WC predicts that intermetallic TaTiAl<sub>8</sub> (space group P2/m, monoclinic) (remark: doubtful: it includes the strain energy of another functional's geometry) has an energy of mixing from TiAl4 and TaAl4 in the R-3m structure of -3.307 meV/atom.